Simulation summary

r²SCAN predicts that S substituting for Sc at the Σ5 (210)[001] symmetric tilt grain boundary in L12 Al3Sc (most stable site, one solute atom per 1.12 nm²) has a solute-to-nearest-Al distance for the S solute of 2.53 Å, a solute-to-nearest-Sc distance for the S solute of 2.77 Å, a Bader charge on the S solute atom of -1.80 e and a V_Voronoi of the S solute of 17.2 Å3.